When the Pt solute atom at the (111) surface of Cu in Fm-3m, No. 225 (top-layer Pt_Cu substitution midway between A steps, unreconstructed (557) vicinal with 12.4 Å wide terraces, 1 Pt per 7.6 Å of step) is calculated with DFT (PBEsol) (remark: converged only to about 0.04 eV), the WF shift vs. the pristine surface is 0.09 eV.